Relaxed structures from a DFT study of these cases:
- an O vacancy with added H near the interface of amorphous HfO2 on amorphous InGaZnO4
- an O vacancy near the interface of amorphous HfO2 on amorphous InGaZnO4

They can include metastable forms and reference structures, such as a clean host or a free molecule. Learned potentials proposed many of the starting structures, and made any amorphous part.

A periodic cell (Ga20HHf40In20O159Zn20, charge +1), relaxed in r2SCAN:
260
Lattice="11 0 0 0 11 0 0 0 26.3517" pbc="T T T"
O 7.864 1.178 0.097
O 5.995 8.444 0.113
In 1.645 9.462 0.234
O 5.208 0.124 0.404
O 4.374 5.639 0.406
O 3.367 8.38 0.554
Ga 0.753 4.361 0.68
O 10.259 5.577 0.793
Zn 5.141 2.063 0.894
In 9.617 2.053 0.962
O 0.144 7.967 1.223
Zn 6.885 7.403 1.477
O 7.599 9.848 1.527
O 7.078 5.331 1.761
In 4.926 9.631 1.796
O 0.643 2.828 1.942
O 1.746 5.434 1.926
In 3.498 6.728 1.89
In 9.637 9.493 1.924
In 1.905 1.107 1.961
O 0.775 10.302 1.978
O 3.566 2.366 2.109
Ga 8.939 5.46 2.144
Zn 7.274 0.638 2.169
O 8.6 7.366 2.366
O 6.246 2.246 2.49
O 9.162 3.636 2.635
Ga 0.634 6.847 2.619
O 5.205 7.718 2.671
O 3.319 10.614 2.714
O 9.267 0.84 2.76
Zn 3.025 4.029 2.828
Zn 6.307 4.051 3.102
O 2.098 7.791 3.22
Zn 4.57 1.295 3.547
O 5.865 10.774 3.486
O 10.388 5.917 3.63
Ga 1.935 9.676 3.565
O 4.643 4.969 3.699
In 0.08 3.847 3.758
Zn 8.454 2.292 4.017
O 10.134 9.135 3.959
O 1.341 0.538 4.226
In 5.721 6.817 4.426
O 1.967 4.186 4.461
In 8.933 7.477 4.576
In 10.306 0.137 4.679
O 7.491 5.771 4.828
Ga 6.752 10.18 4.947
O 7 3.059 4.993
O 7.036 8.403 5.018
O 10.238 2.514 5.121
O 8.245 0.341 5.311
O 3.954 2.102 5.258
O 2.505 9.412 5.327
In 3.653 4.327 5.644
O 4.269 6.613 5.91
Zn 5.635 2.042 6.114
Ga 7.191 4.495 6.13
In 2.319 0.501 6.163
Ga 3.015 7.953 6.258
O 9.738 7.385 6.511
O 0.093 10.5 6.548
O 5.988 10.888 6.491
Ga 10.705 2.883 6.873
O 5.483 4.368 6.866
Zn 0.231 8.613 6.884
Ga 7.848 0.693 7.117
O 1.602 7.246 7.134
O 0.034 4.617 7.361
O 1.069 1.78 7.526
O 4.248 8.683 7.49
O 2.962 4.2 7.644
O 8.302 4.742 7.566
Ga 9.725 5.92 7.555
Zn 5.364 7.039 7.588
Ga 4.435 10.547 7.553
O 9.342 1.927 7.718
O 6.7 2.028 7.73
Zn 1.649 5.571 8.086
O 8.53 10.386 8.195
In 10.555 0.25 8.487
Ga 4.714 4.148 8.623
O 6.9 7.338 8.724
Zn 2.183 2.702 8.778
H 3.833 8.528 8.828
O 0.569 9.36 8.93
In 8.089 3.128 9.032
O 4.585 5.985 9.082
O 4.097 2.491 9.289
O 10.147 6.566 9.299
In 7.339 9.216 9.348
O 5.335 10.479 9.268
Zn 5.715 1.416 9.415
O 6.304 4.094 9.809
O 3.52 8.447 9.821
O 1.973 5.632 10.051
Ga 10.666 8.199 10.075
Ga 2.03 9.48 10.185
O 7.416 1.63 10.339
In 6.448 6.083 10.36
Ga 3.403 6.675 10.369
O 2.377 0.189 10.481
O 10.196 0.755 10.454
O 1.464 2.758 10.637
O 9.315 3.783 10.565
O 9.143 8.925 10.723
Ga 9.67 5.553 10.78
O 1.204 8.111 11.143
O 6.797 9.664 11.323
Ga 5.091 10.369 11.251
In 3.33 1.958 11.375
In 8.457 0.224 11.454
Ga 1.633 4.41 11.487
O 8.159 6.268 11.533
Zn 0.749 0.69 11.595
O 5.2 1.182 11.628
O 4.762 6.644 11.711
O 3.5 4.081 11.764
Zn 6.508 2.679 11.904
O 0.019 5.257 11.949
In 9.71 3.101 12.52
O 4.159 9.491 12.549
In 8.604 8.365 12.737
O 0.465 10.088 12.716
Ga 4.507 5.136 12.791
O 7.998 1.921 12.976
O 6.137 4.275 13.025
Ga 1.011 8.394 13.067
O 10.966 1.662 13.219
Zn 5.373 8.18 13.242
O 2.815 1.081 13.256
O 10.399 7.477 13.413
O 8.505 10.399 13.364
O 1.417 3.974 13.459
Zn 7.637 5.615 13.518
O 2.001 6.788 13.482
O 7.041 7.456 13.635
O 9.391 4.604 13.929
Hf 0.285 5.666 14.076
Zn 3.272 10.347 14.117
Zn 10.451 10.836 14.104
Hf 1.665 2.222 14.401
O 4.233 5.525 14.568
Hf 7.728 0.945 14.837
O 1.875 8.917 14.81
O 4.682 8.211 15.118
O 5.907 2.27 15.167
Hf 2.976 7.143 15.282
Hf 5.55 4.214 15.399
O 7.245 5.176 15.5
O 0.945 0.41 15.615
O 9.299 0.015 15.679
O 8.763 2.46 15.769
O 3.196 2.769 15.755
O 10.225 6.065 15.823
O 6.37 10.854 15.821
O 0.454 2.931 15.861
O 1.683 5.585 15.852
O 3.785 10.652 15.991
Hf 9.067 4.435 16.144
Hf 4.671 1.318 16.525
Hf 5.656 9.139 16.656
Hf 10.365 1.399 16.769
Hf 1.18 9.715 16.761
O 7.374 8.172 16.923
O 2.285 7.861 17.132
O 10.684 8.285 17.127
O 5.359 4.396 17.334
Hf 1.865 3.493 17.357
Hf 0.526 6.429 17.408
O 10.801 4.348 17.603
O 4.917 7.471 17.796
O 8.201 4.796 17.901
O 10.525 10.663 17.94
O 5.898 1.557 18.081
Hf 6.631 6.252 18.138
Hf 8.941 8.868 18.113
O 3.475 2.369 18.236
O 2.305 10.323 18.248
O 1.031 1.959 18.34
O 9.31 2.06 18.373
O 2.05 5.232 18.531
O 5.096 9.968 18.527
O 7.942 10.516 18.643
Hf 3.475 8.569 18.976
Hf 5.211 3.314 19.157
O 8.021 7.313 19.179
Hf 9.752 3.906 19.293
O 10.532 6.176 19.274
Hf 2.513 0.921 19.608
Hf 9.564 0.518 19.69
O 5.74 5.446 19.685
O 1.599 7.865 19.689
Hf 6.257 0.29 19.76
O 9.906 8.913 19.985
O 6.819 2.665 20.197
O 4.523 1.353 20.346
Hf 1.326 5.843 20.351
O 8.55 4.921 20.488
O 0.445 0.267 20.58
O 0.393 4.08 20.649
O 4.203 7.699 20.628
O 2.913 10.031 20.579
O 4.105 3.914 20.746
O 9.615 2.334 20.804
Hf 9.204 6.828 20.849
O 8.027 0.272 21.004
Hf 0.719 9.209 21.027
O 2.215 2.072 21.31
O 5.927 9.968 21.449
Hf 4.631 5.806 21.549
O 0.1 7.062 21.742
Hf 7.566 3.646 21.774
Hf 0.333 2.321 21.872
O 7.875 7.9 21.892
O 2.499 6.007 21.959
Hf 4.109 9.311 22.202
Hf 4.089 2.417 22.263
O 6.455 5.287 22.259
Hf 7.819 9.849 22.437
O 2.004 8.759 22.588
O 10.023 9.609 22.562
O 3.977 0.327 22.799
O 8.878 5.605 22.847
O 6.132 2.539 22.875
O 5.005 7.457 23.046
O 4.088 4.365 23.154
O 8.724 2.888 23.289
O 0.545 0.866 23.448
Hf 1.481 7.013 23.42
O 0.394 3.462 23.514
Hf 7.229 6.763 23.551
O 8.48 0.126 24.082
O 7.143 8.822 24.138
O 3.211 2.218 24.269
Hf 9.628 4.477 24.367
O 3.953 9.364 24.428
Hf 10.363 10.439 24.372
O 6.102 0.396 24.526
Hf 7.274 2.102 24.577
O 0.065 6.069 24.587
O 2.919 6.404 24.698
Hf 4.109 0.329 24.819
O 5.855 5.94 24.862
O 0.584 8.674 24.913
Hf 1.158 2.089 24.989
Hf 3.88 4.379 25.101
O 8.471 6.505 25.224
Hf 4.557 7.525 25.177
O 8.065 3.802 25.512
O 5.474 3.12 25.679
Hf 7.241 10.112 25.788
O 10.627 3.289 25.902
Hf 10.142 7.318 25.874
O 9.273 9.285 25.942
O 10.836 0.744 25.966
O 2.137 3.769 25.96
O 2.394 0.472 26.111
Zn 6.607 4.836 26.293

A periodic cell (Ga20HHf40In20O159Zn20, charge +1), relaxed in r2SCAN:
260
Lattice="11 0 0 0 11 0 0 0 26.3517" pbc="T T T"
O 7.901 1.044 0.07
O 6.063 8.383 0.134
In 1.732 9.312 0.235
O 4.405 5.672 0.447
O 5.217 0.087 0.457
Ga 0.887 4.322 0.713
O 3.436 8.242 0.658
In 9.579 2.124 0.888
O 10.42 5.607 0.898
Zn 5.297 2.022 0.989
O 0.188 7.969 1.169
O 7.671 9.753 1.535
Zn 6.989 7.479 1.617
O 7.191 5.402 1.739
In 4.855 9.55 1.769
In 1.923 1.009 1.912
In 9.721 9.562 1.897
O 0.791 10.274 1.899
Zn 7.316 0.599 2.043
O 0.796 2.805 1.985
O 1.837 5.32 2.036
O 3.69 2.13 2.173
Ga 9.029 5.481 2.195
In 3.661 6.585 2.173
O 6.641 2.417 2.389
O 8.758 7.395 2.429
Ga 0.653 6.759 2.505
O 9.276 3.649 2.619
O 9.316 0.834 2.659
Zn 3.015 3.798 2.788
O 5.345 7.766 2.8
O 3.245 10.395 2.867
Zn 6.199 4.212 2.991
O 2.038 7.761 3.164
O 5.883 10.86 3.336
O 4.483 4.887 3.5
Zn 4.293 0.91 3.635
Ga 1.642 9.573 3.603
O 10.48 5.886 3.684
Zn 8.208 2.471 3.841
In 0.166 3.823 3.768
O 10.338 9.279 3.949
O 1.342 0.551 4.221
In 10.273 0.378 4.624
O 2.111 3.757 4.593
In 9.084 7.607 4.569
In 5.751 7.476 4.801
Ga 6.868 10.511 4.816
O 6.806 3.39 4.949
O 7.394 6.163 4.888
H 3.021 2.548 4.967
O 7.344 8.806 5.008
O 3.794 6.747 5.15
O 8.216 0.764 5.221
O 10.246 2.641 5.174
O 3.768 1.916 5.26
O 1.941 9.245 5.467
In 3.631 4.764 5.63
Zn 5.559 2.231 5.963
Ga 7.123 4.809 6.086
O 5.87 0.233 6.194
Ga 2.955 7.94 6.224
In 2.095 0.346 6.286
O 9.9 7.47 6.489
O 10.953 10.718 6.549
O 4.714 8.569 6.676
Zn 0.327 8.757 6.836
Ga 10.718 3.035 6.914
O 5.457 5.065 6.915
Ga 7.806 1.018 7.07
Ga 4.516 10.405 7.259
O 8.354 4.841 7.439
O 0.084 4.747 7.479
O 1.797 7.405 7.499
O 1.061 1.893 7.584
O 6.564 2.304 7.632
O 3.036 4.344 7.639
Ga 9.743 6.048 7.591
Zn 5.448 7.066 7.703
O 9.285 2.151 7.753
O 8.422 10.639 8.097
Zn 1.684 5.652 8.292
In 10.448 0.424 8.502
O 7.12 7.322 8.584
Ga 4.693 4.388 8.749
Zn 2.222 2.791 8.815
O 0.392 9.469 8.849
O 5.481 10.418 8.824
In 7.936 3.362 8.959
In 7.294 9.286 9.143
O 4.521 6.246 9.184
O 4.133 2.663 9.337
Zn 5.545 1.296 9.389
O 10.082 6.662 9.359
O 6.288 4.443 9.905
O 3.552 8.708 10.008
Ga 1.921 9.519 9.999
Ga 10.491 8.36 10.052
O 2.079 5.66 10.237
O 7.199 1.834 10.264
O 2.085 0.245 10.396
O 10.075 0.982 10.453
In 6.412 6.558 10.485
Ga 3.352 6.921 10.506
O 8.97 9.183 10.637
O 1.495 2.81 10.66
O 8.988 3.923 10.672
Ga 9.609 5.639 10.842
O 1.068 8.195 11.048
O 6.307 8.756 10.963
Ga 4.762 9.795 11.088
O 4.98 0.606 11.237
In 8.319 0.494 11.38
In 3.32 1.809 11.377
Zn 0.606 0.65 11.614
Ga 1.695 4.389 11.603
O 8.184 6.47 11.629
Zn 6.764 3.235 11.665
O 4.663 6.646 11.853
O 3.515 3.888 12.005
O 10.953 5.127 11.953
In 9.755 3.188 12.524
O 0.066 9.982 12.619
In 8.539 8.467 12.659
Ga 4.508 5.109 12.842
O 4.077 9.335 12.753
O 7.92 2.084 12.887
Ga 0.92 8.382 13.003
O 6.219 4.428 13.119
O 7.891 10.463 13.094
O 2.641 1.046 13.245
O 10.834 1.612 13.213
O 1.939 6.764 13.386
O 10.313 7.45 13.369
Zn 5.429 8.203 13.426
O 1.284 3.94 13.555
Zn 7.71 5.761 13.705
O 7.122 7.579 13.83
O 9.361 4.607 14.01
Hf 0.224 5.702 14.109
Zn 3.24 10.358 14.125
Zn 10.318 10.801 14.084
Hf 1.513 2.164 14.455
O 4.242 5.51 14.643
Hf 7.417 0.955 14.657
O 1.785 8.891 14.729
O 5.678 2.256 15.1
Hf 2.955 7.156 15.202
O 4.682 8.211 15.294
Hf 5.627 4.236 15.417
O 8.981 10.909 15.444
O 0.704 0.353 15.538
O 8.478 2.378 15.711
O 7.307 5.199 15.676
O 6.086 10.825 15.749
O 2.945 2.654 15.843
O 1.65 5.67 15.789
O 0.152 2.828 15.907
O 10.206 6.024 15.902
O 3.345 10.746 16.027
Hf 9.17 4.294 16.198
Hf 4.54 1.25 16.538
Hf 10.043 1.212 16.602
Hf 5.824 9.019 16.75
Hf 1.305 9.745 16.721
O 7.519 8.065 16.921
O 2.398 7.859 17.1
O 10.802 8.268 17.137
O 5.36 4.284 17.347
Hf 0.606 6.418 17.426
Hf 1.776 3.356 17.471
O 10.885 4.342 17.645
O 10.487 10.62 17.834
O 5.084 7.401 17.902
O 5.868 1.472 18.049
O 8.3 4.638 17.969
Hf 9.042 8.768 18.139
Hf 6.746 6.114 18.155
O 9.331 2.008 18.313
O 3.473 2.268 18.27
O 2.276 10.263 18.344
O 2.118 5.148 18.534
O 5.109 9.921 18.505
O 1.025 1.965 18.623
O 7.975 10.418 18.585
Hf 3.552 8.497 18.999
Hf 5.221 3.21 19.154
O 8.117 7.196 19.196
Hf 9.836 3.811 19.309
O 10.6 6.122 19.314
Hf 9.665 0.443 19.648
Hf 6.319 0.246 19.747
Hf 2.559 0.839 19.678
O 5.845 5.295 19.705
O 1.676 7.771 19.676
O 9.989 8.897 19.984
O 6.849 2.502 20.17
O 4.564 1.265 20.375
Hf 1.401 5.766 20.36
O 0.509 0.17 20.611
O 8.644 4.801 20.553
O 2.995 9.922 20.616
O 0.448 4.029 20.717
O 4.277 7.599 20.652
O 9.688 2.227 20.771
O 4.166 3.823 20.786
O 8.118 0.175 20.945
Hf 9.275 6.719 20.901
Hf 0.807 9.118 21.037
O 2.274 1.99 21.385
O 5.993 9.914 21.444
Hf 4.698 5.714 21.578
Hf 7.56 3.529 21.733
O 0.184 7.014 21.75
Hf 0.386 2.243 21.875
O 7.91 7.825 21.868
O 2.571 5.921 21.976
Hf 4.191 9.214 22.242
Hf 4.137 2.324 22.309
O 6.533 5.192 22.288
Hf 7.9 9.775 22.4
O 2.092 8.675 22.607
O 10.084 9.536 22.576
O 4.037 0.217 22.838
O 6.177 2.414 22.881
O 8.981 5.647 22.881
O 5.098 7.369 23.09
O 4.168 4.276 23.203
O 8.736 2.886 23.263
Hf 1.556 6.939 23.438
O 0.621 0.809 23.456
O 0.427 3.392 23.529
Hf 7.273 6.707 23.564
O 8.533 0.106 24.026
O 7.256 8.748 24.13
O 3.278 2.116 24.305
Hf 9.703 4.417 24.348
Hf 10.415 10.405 24.366
O 3.991 9.256 24.509
O 6.145 0.295 24.562
Hf 7.328 1.99 24.572
O 0.125 6.007 24.61
O 2.977 6.317 24.707
Hf 4.148 0.232 24.859
O 5.917 5.828 24.897
O 0.635 8.618 24.895
Hf 1.22 2.052 24.999
Hf 4.016 4.326 25.162
O 8.514 6.359 25.287
Hf 4.601 7.405 25.291
O 8.245 3.611 25.612
O 5.592 3.056 25.725
Hf 7.295 10.006 25.787
O 10.831 0.784 25.938
O 10.756 3.33 25.932
Hf 10.185 7.275 25.859
O 9.324 9.242 25.904
O 2.278 3.68 26.021
O 2.411 0.36 26.128
Zn 6.841 4.803 26.276

A periodic cell (Ga20HHf40In20O159Zn20, charge +3), relaxed in HSE06:
260
Lattice="11 0 0 0 11 0 0 0 26.3517" pbc="T T T"
O 7.88 1.045 0.025
O 6.006 8.505 0.163
In 1.646 9.373 0.294
O 4.371 5.758 0.444
O 4.993 0.232 0.488
O 3.368 8.336 0.691
In 9.515 2.186 0.802
Ga 0.891 4.378 0.752
O 10.403 5.675 0.911
Zn 5.135 2.121 1.008
O 0.115 8.047 1.23
O 7.781 9.783 1.47
O 7.142 5.513 1.734
Zn 6.929 7.601 1.65
In 4.734 9.662 1.767
Zn 7.265 0.672 1.862
In 1.928 1.063 1.914
In 9.741 9.586 1.991
O 0.859 2.917 2.092
O 1.801 5.447 2.055
In 3.605 6.669 2.13
O 0.799 10.328 2.052
Ga 8.981 5.591 2.161
O 3.627 2.203 2.331
O 6.563 2.56 2.285
O 8.687 7.466 2.502
O 9.23 3.764 2.597
Ga 0.636 6.864 2.585
O 9.238 1.006 2.663
O 5.244 7.867 2.823
Zn 2.877 3.87 2.888
Zn 6.087 4.323 2.951
O 3.245 10.52 3.081
O 5.925 10.961 3.085
O 2.018 7.864 3.262
O 4.381 5.037 3.52
Zn 8.064 2.524 3.637
O 10.422 5.998 3.712
Zn 4.389 1.029 3.786
In 10.984 3.948 3.773
Ga 1.72 9.658 3.805
O 10.172 9.395 4.105
O 1.196 0.623 4.324
In 10.128 0.487 4.626
In 8.939 7.652 4.611
Ga 6.84 10.558 4.584
O 1.881 3.911 4.694
In 5.609 7.482 4.794
O 6.843 3.456 4.871
O 7.286 6.256 5.02
O 7.185 8.859 4.975
O 8.069 0.824 5.177
O 3.995 2.462 5.342
O 10.357 2.689 5.306
O 3.744 6.758 5.495
O 5.423 0.196 5.607
In 1.993 1.992 5.596
In 3.714 4.67 5.616
O 1.752 9.244 5.709
Zn 5.793 2.166 5.981
Ga 7.187 4.776 6.073
O 9.8 7.504 6.51
Ga 2.932 8.074 6.478
Zn 10.964 9.077 6.637
O 4.828 8.545 6.839
O 10.022 10.901 6.783
O 5.551 4.952 6.968
Ga 8.296 0.81 7.08
Ga 10.55 3.241 7.058
Ga 5.383 10.251 7.143
O 8.538 4.629 7.321
O 1.115 2.094 7.48
O 6.829 2.016 7.58
O 0.108 4.912 7.57
O 3.053 4.452 7.653
Ga 9.64 6.115 7.661
Zn 5.599 6.928 7.673
O 7.16 10.387 7.802
O 9.457 2.083 8.036
O 4.248 0.273 8.107
O 2.164 7.671 8.086
Zn 1.721 5.746 8.381
O 7.35 7.043 8.516
O 0.124 9.325 8.636
H 3.529 0.03 8.72
In 0.065 0.536 8.67
Ga 4.768 4.421 8.732
Zn 2.345 2.92 8.769
In 7.953 3.24 8.986
In 7.622 8.944 9.145
Zn 5.601 1.339 9.233
O 4.667 6.243 9.215
O 4.224 2.763 9.362
O 10.039 6.613 9.435
Ga 1.95 9.115 9.455
O 1.913 10.974 9.684
O 6.39 4.379 9.861
Ga 10.508 8.315 10.052
O 3.585 8.652 10.19
O 7.217 1.691 10.296
O 2.214 5.574 10.301
O 10.227 0.84 10.531
In 6.482 6.443 10.517
Ga 3.476 6.849 10.546
O 1.622 2.693 10.589
O 6.285 8.681 10.667
O 9.013 9.181 10.651
O 8.934 3.836 10.771
O 4.849 0.423 10.864
Ga 9.627 5.544 10.904
O 1.095 8.186 10.931
Ga 4.799 9.647 11.185
In 3.425 1.8 11.289
In 8.435 0.445 11.423
Ga 1.775 4.273 11.605
O 8.238 6.469 11.64
Zn 0.771 0.393 11.677
Zn 6.927 3.193 11.688
O 0.018 4.966 11.909
O 4.774 6.557 11.867
O 3.583 3.762 12.082
In 9.854 3.081 12.57
O 10.998 9.797 12.641
In 8.749 8.443 12.763
O 8.008 1.992 12.917
Ga 4.581 5.036 12.852
Ga 1.004 8.25 12.926
O 4.416 9.384 12.919
O 2.51 0.816 12.954
O 6.291 4.368 13.105
O 7.949 10.383 13.103
O 10.902 1.498 13.232
O 2.026 6.664 13.342
O 10.429 7.287 13.293
O 1.347 3.807 13.516
Zn 7.771 5.691 13.689
Zn 5.681 8.269 13.692
O 7.334 7.544 13.887
O 9.439 4.535 13.989
Hf 0.314 5.575 14.096
Zn 3.258 10.273 14.13
Zn 10.413 10.74 14.131
Hf 1.619 2.033 14.421
O 4.306 5.454 14.638
Hf 7.521 0.899 14.714
O 1.868 8.81 14.65
O 5.787 2.199 15.138
Hf 3.016 7.088 15.195
Hf 5.657 4.174 15.45
O 4.747 8.129 15.405
O 0.794 0.265 15.522
O 9.081 10.889 15.49
O 7.342 5.126 15.627
O 8.617 2.345 15.727
O 3.074 2.589 15.755
O 0.346 2.752 15.85
O 1.713 5.592 15.765
O 6.162 10.761 15.771
O 10.274 5.963 15.856
O 3.389 10.727 15.988
Hf 9.163 4.29 16.186
Hf 4.612 1.189 16.546
Hf 10.179 1.205 16.649
Hf 1.333 9.655 16.728
Hf 5.881 8.991 16.848
O 7.546 7.984 16.962
O 2.412 7.793 17.065
O 10.83 8.201 17.127
Hf 1.83 3.307 17.395
O 5.41 4.289 17.372
Hf 0.629 6.343 17.402
O 10.883 4.249 17.604
O 10.518 10.556 17.826
O 8.314 4.625 17.964
O 5.121 7.393 17.988
O 5.907 1.458 18.065
Hf 9.076 8.723 18.146
O 3.502 2.246 18.229
Hf 6.763 6.088 18.228
O 9.36 1.938 18.332
O 2.308 10.196 18.325
O 1.06 1.859 18.46
O 2.107 5.099 18.503
O 5.104 9.928 18.522
O 7.97 10.346 18.586
Hf 3.57 8.466 19.034
Hf 5.224 3.183 19.174
O 8.15 7.17 19.236
Hf 9.844 3.76 19.302
O 10.617 6.073 19.291
Hf 2.566 0.803 19.648
Hf 9.68 0.372 19.656
O 1.701 7.731 19.668
Hf 6.332 0.239 19.763
O 5.86 5.257 19.758
O 10.014 8.916 19.976
O 6.843 2.48 20.197
Hf 1.406 5.725 20.34
O 4.558 1.257 20.357
O 0.546 0.15 20.584
O 8.662 4.753 20.554
O 2.999 9.902 20.61
O 0.459 3.981 20.681
O 4.277 7.585 20.691
O 9.721 2.17 20.771
O 4.16 3.811 20.795
O 8.122 0.145 20.935
Hf 9.29 6.668 20.915
Hf 0.831 9.095 21.019
O 2.273 1.971 21.338
O 6 9.903 21.454
Hf 4.678 5.697 21.61
Hf 7.529 3.541 21.748
O 0.197 6.992 21.725
Hf 0.398 2.215 21.871
O 7.944 7.8 21.881
O 2.555 5.895 21.972
Hf 4.11 2.308 22.309
O 6.516 5.191 22.323
Hf 4.194 9.218 22.257
Hf 7.904 9.752 22.386
O 2.089 8.664 22.602
O 10.101 9.538 22.565
O 4.043 0.225 22.837
O 6.138 2.409 22.883
O 8.976 5.623 22.872
O 5.084 7.374 23.112
O 4.145 4.27 23.218
O 8.662 2.911 23.302
Hf 1.56 6.932 23.422
O 0.627 0.819 23.468
O 0.377 3.381 23.532
Hf 7.269 6.703 23.563
O 8.502 0.069 24.009
O 7.215 8.73 24.112
O 3.223 2.103 24.306
Hf 10.412 10.403 24.341
Hf 9.691 4.428 24.356
O 3.961 9.273 24.503
O 6.107 0.297 24.626
Hf 7.242 2.017 24.585
O 0.126 6.021 24.599
O 2.985 6.343 24.702
Hf 4.101 0.241 24.874
O 5.92 5.873 24.93
O 0.656 8.639 24.932
Hf 1.194 2.082 25.008
Hf 3.99 4.392 25.168
O 8.539 6.346 25.265
Hf 4.6 7.453 25.292
O 5.562 3.116 25.725
O 8.259 3.589 25.676
Hf 7.357 9.987 25.732
Hf 10.194 7.291 25.85
O 9.326 9.208 25.798
O 10.773 0.824 25.934
O 10.777 3.386 25.972
O 2.282 3.704 26.061
O 2.328 0.389 26.171
Zn 6.848 4.819 26.286
